{"compound": "sulfur interstitial in the subsurface region of Pt(111)", "system": "S: 2.1 at./nm², strongest-binding site ≤ 2.15 Å deep", "method": "rev-vdW-DF2", "maximal displacement magnitude among host atoms [Å]": 0.63, "strain energy in the host matrix [eV]": 2.18}
{"compound": "F* on Sc-terminated ScSi(010)", "system": "axes c < a < b, the most weakly bound atom of an adsorbed layer of 10.3 F atoms/nm² (6 per cell), with the others left on the surface, most stable site", "method": "rev-vdW-DF2", "largest atomic displacement in the host lattice caused by all the cell's fluorine atoms together [Å]": 0.95, "energy cost of the host-lattice distortion caused by all F atoms in the cell together [eV]": 5.01}
{"compound": "subsurface N interstitial at the Ir(211) stepped surface", "system": "weakest-bound N at 9.6 atoms/nm² (7/cell), most stable site at 2.15–4.3 Å depth, others still adsorbed", "method": "rev-vdW-DF2", "largest atomic displacement in the host lattice caused by all the cell's nitrogen atoms together [Å]": 1.06, "energy cost of the host-lattice distortion caused by all N atoms in the cell together [eV]": 4.46}